Computed values

B3LYP-D4/C-PCM predicts that the first transition state in the aqueous cleavage of the Si-Ge bond of SiH2-Ge on an edge of a ten-atom cage cut from silicon and capped with H, as on a (100) face, with Si elsewhere (a cluster model of SiGe) by F⁻ (3 further explicit waters, etchant at 1 mol/L, associative path; at this point: Si-F forms) has a d(Si–Ge) for the bond to the leaving group of 2.458 Å, an imaginary frequency magnitude of 107 1/cm, an internuclear distance of the nascent Si–F bond of 2.270 Å and a ∠(incoming group···central atom–leaving group) of 173 degrees.
B3LYP-D4/C-PCM gives the second reaction intermediate of Si-Ge bond breaking in the wet etching of SiGe by aqueous HF$_{2}$⁻ (cluster model SiF$_{3}$-Ge(SiH$_{3}$)$_{3}$) (3 further explicit waters, etchant at 1 mol/L, associative path; at this point: adduct) a d(Si–Ge) for the bond to the leaving group of 2.477 Å.
B3LYP-D4/C-PCM gives the second intermediate on the aqueous F⁻ pathway for breaking the Si-Ge bond of the Si(GeH$_{3}$)(OH)F-GeH$_{3}$ cluster representing SiGe (3 further explicit waters, etchant at 1 mol/L, associative path; at this point: with the bond broken and a new group on the center) a d(Si–Ge) for the bond to the leaving group of 4.441 Å.
B3LYP-D4/C-PCM gives the intermediate in the aqueous oxidation of the Si-Ge bond of Si(GeH3)3-GeH3 (a cluster model of SiGe) by H2O2 with NH3 (3 further explicit waters, etchant at 1 mol/L, its parts already together, multistep oxidation; at this point: adduct) a d(Si–Ge) for the bond to the leaving group of 2.409 Å, a Si–O distance to the incoming group of 1.923 Å and an angle of the new bond relative to the bond to the leaving group of 86 degrees.